Calculated properties

formula; symmetry; system; theory; remark; result; observed
AlGaAsSb; P3m1; -; optB88-vdW; doubtful; "Hill-averaged shear modulus GH 29.44 GPa; E_Hill 74.06 GPa; C11 90.23 GPa; C12 37.22 GPa; C13 21.54 GPa; C33 118.2 GPa"; -
B2 AlRh; -; -; SevenNet-0 (machine-learned potential); -; "Hill-averaged shear modulus GH 52.96 GPa; E_Hill 146.4 GPa; C11 257.3 GPa; C12 181.1 GPa; C44 66.04 GPa; νH 0.382"; -
BaSrCl4; P4/mmm; -; LDA; -; "Hill-averaged shear modulus GH 15.95 GPa; E_Hill 43.07 GPa; C11 68.00 GPa; C12 41.14 GPa; C13 33.28 GPa"; -
CuAlTe2; R3m; -; PET-MAD-S 1.6 (machine-learned potential); -; "Hill-averaged shear modulus GH 22.06 GPa; E_Hill 57.78 GPa; C11 88.58 GPa; C12 39.80 GPa; C13 27.09 GPa; C33 90.83 GPa"; -
In2SeS; P-3m1; -; revPBE+D3(BJ); -; "Hill-averaged shear modulus GH 18.09 GPa; E_Hill 46.43 GPa; C11 67.27 GPa; C12 24.85 GPa; C13 20.00 GPa"; -
RhPd2Ni; Pmm2; -; PET-OMat-S (machine-learned potential); -; "Hill-averaged shear modulus GH 65.67 GPa; E_Hill 175.3 GPa; νH 0.334; vL (polycrystal) 4.879 km s⁻¹; S-wave velocity of the polycrystalline material 2.433 km s⁻¹; Debye temperature (elastic) 337.1 K"; -
SnSi5; P3m1; on the lattice of GeSi5; PET-MAD-S 1.6 (machine-learned potential); -; "Hill-averaged shear modulus GH 44.72 GPa; E_Hill 118.0 GPa; C11 172.2 GPa; C12 78.65 GPa; C13 69.32 GPa; C33 202.3 GPa"; -
InAu2PbSn2; R3m; -; MACE-MPA-0 (machine-learned potential); -; "Hill-averaged shear modulus GH 13.48 GPa; E_Hill 37.45 GPa; C11 75.08 GPa; C12 45.32 GPa; C13 50.29 GPa; C33 64.93 GPa"; -
Al2GaIn3N6; P3m1; -; PET-OMat-S (machine-learned potential); -; "Hill-averaged shear modulus GH 74.54 GPa; E_Hill 190.7 GPa; C11 244.1 GPa; C12 92.33 GPa; C13 83.72 GPa; C33 289.0 GPa"; -
ZrHfN2; P-6m2; -; PET-OMat-S (machine-learned potential); -; "Hill-averaged shear modulus GH 140.5 GPa; E_Hill 352.1 GPa; C11 451.0 GPa; C12 143.8 GPa; C13 116.7 GPa; C33 479.0 GPa"; -
TeMoO6; P4mm; -; PBE; -; "Hill-averaged shear modulus GH 103.5 GPa; E_Hill 256.2 GPa; C11 324.3 GPa; C12 183.5 GPa; C13 35.31 GPa; C33 325.4 GPa"; -
PbSnGe2; P-4m2; -; MACE-MPA-0 (machine-learned potential); -; "Hill-averaged shear modulus GH 14.79 GPa; E_Hill 39.09 GPa; C11 60.85 GPa; C12 19.19 GPa; C13 29.75 GPa; C33 48.79 GPa"; -
AgBeSb; P63mc; -; PET-MAD-S 1.6 (machine-learned potential); -; "Hill-averaged shear modulus GH 17.82 GPa; E_Hill 48.30 GPa; C11 92.28 GPa; C12 67.88 GPa; C13 23.78 GPa; C33 92.26 GPa"; -
CSiO4; F-43m; -; PBE+rVV10L; -; "Hill-averaged shear modulus GH 68.94 GPa; E_Hill 183.3 GPa; C11 234.3 GPa; C12 152.2 GPa; C44 97.57 GPa"; -
WTa2CN2; Pm; -; PET-OMat-S (machine-learned potential); -; "Hill-averaged shear modulus GH 161.5 GPa; E_Hill 412.9 GPa; νH 0.279; vL (polycrystal) 6.101 km s⁻¹; S-wave velocity of the polycrystalline material 3.380 km s⁻¹; Debye temperature (elastic) 497.1 K"; -
K4PI; R-3m; -; LDA; doubtful: differences from other cells or methods may come from unequal k-meshes, smearings or other settings; "Hill-averaged shear modulus GH 6.85 GPa; E_Hill 17.82 GPa; C11 27.68 GPa; C12 12.63 GPa; C13 10.45 GPa; C33 17.09 GPa"; -
CoMnNbSc; P4mm; -; PET-OMat-S (machine-learned potential); -; "Hill-averaged shear modulus GH 59.71 GPa; E_Hill 157.3 GPa; C11 269.5 GPa; C12 100.0 GPa; C13 76.63 GPa; C33 248.2 GPa"; -
Ti2BiNaO6; P4mm; -; PBE; -; "Hill-averaged shear modulus GH 21.65 GPa; E_Hill 58.23 GPa; ΔE (vs. R3 phase) -7.32 meV atom⁻¹; νH 0.345"; -
Nb2Ta2HfC5; P-1; P-1 order; PET-OMAD-S (machine-learned potential); -; "Hill-averaged shear modulus GH 154.4 GPa; E_Hill 390.8 GPa; largest normal-mode wavenumber at the simulation cell's Brillouin-zone center 693.3 cm^-1; energy relative to the ordered Cm structure -1.212 meV atom⁻¹"; -
Pb2Ni3La; P6/mmm; -; PET-OMat-S (machine-learned potential); -; "Hill-averaged shear modulus GH 33.11 GPa; E_Hill 88.02 GPa; C11 117.4 GPa; C12 58.33 GPa; C13 65.78 GPa; C33 173.1 GPa"; -
Ga2ScYO6; R3; -; MACE-MPA-0 (machine-learned potential); -; "Hill-averaged shear modulus GH 66.45 GPa; E_Hill 175.3 GPa; C11 277.7 GPa; C12 130.5 GPa; C13 104.5 GPa; C33 231.8 GPa"; -
Zn4CdSnO6; R3; -; CHGNet 0.3.0 (machine-learned potential); -; "Hill-averaged shear modulus GH 22.79 GPa; E_Hill 62.98 GPa; C11 117.0 GPa; C12 72.94 GPa; C13 65.94 GPa; C33 162.1 GPa"; -
Ga4N3P; P-43m; on the lattice of Al4N3P; PBEsol; -; "Hill-averaged shear modulus GH 80.52 GPa; E_Hill 211.1 GPa; C11 253.0 GPa; C12 152.6 GPa; C44 110.5 GPa; νH 0.311"; -
Sb4Te2Se; R-3m; -; PET-MAD-S 1.6 (machine-learned potential); doubtful: it relaxed to a cell whose proportions differ from the given one's by over 8%; "Hill-averaged shear modulus GH 14.01 GPa; E_Hill 34.48 GPa; C11 63.41 GPa; C12 18.50 GPa; C13 13.82 GPa; C33 16.77 GPa"; -
ZrHfO4; P-4m2; -; PBEsol; -; "Hill-averaged shear modulus GH 75.01 GPa; E_Hill 199.9 GPa; C11 387.1 GPa; C12 234.4 GPa; C13 68.18 GPa"; -
Au2HgSn; P-6m2; -; MACE-MPA-0 (machine-learned potential); -; "Hill-averaged shear modulus GH 9.64 GPa; E_Hill 27.55 GPa; C11 69.85 GPa; C12 62.64 GPa; C13 53.39 GPa; C33 116.5 GPa"; -
Hg3CdMg2O6; R3; -; MACE-MPA-0 (machine-learned potential); -; "Hill-averaged shear modulus GH 18.24 GPa; E_Hill 51.03 GPa; C11 103.9 GPa; C12 66.40 GPa; C13 67.14 GPa; C33 162.8 GPa"; -
TiGeSi2O8; Immm; -; rigid-ion Morse (force field); -; "Hill-averaged shear modulus GH 132.4 GPa; E_Hill 343.1 GPa; νH 0.296; vL (polycrystal) 9.941 km s⁻¹; S-wave velocity of the polycrystalline material 5.350 km s⁻¹; Debye temperature (elastic) 851.3 K"; -
TaN; P6_3/mmc; -; PET-OMat-S (machine-learned potential); -; "Hill-averaged shear modulus GH 208.3 GPa; E_Hill 518.3 GPa; C11 595.2 GPa; C12 203.7 GPa; C13 190.9 GPa; C33 677.1 GPa"; TaN (hcp): Young's modulus 575.6 GPa
NbTa3Hf2N6; P-6m2; -; SevenNet-l3i5 (machine-learned potential); -; "Hill-averaged shear modulus GH 139.3 GPa; E_Hill 361.1 GPa; C11 478.2 GPa; C12 192.1 GPa; C13 201.6 GPa; C33 508.6 GPa"; -
SnZrBa2O6; P4/mmm; at 8 GPa; LDA; -; "Hill-averaged shear modulus GH 114.2 GPa; E_Hill 289.2 GPa; C11 395.5 GPa; C12 108.2 GPa; C13 112.6 GPa"; -
Mg10CdCa; P6/mmm; -; PET-OMAD-S (machine-learned potential); -; "Hill-averaged shear modulus GH 15.73 GPa; E_Hill 40.26 GPa; C11 52.43 GPa; C12 23.17 GPa; C13 14.31 GPa; C33 65.56 GPa"; -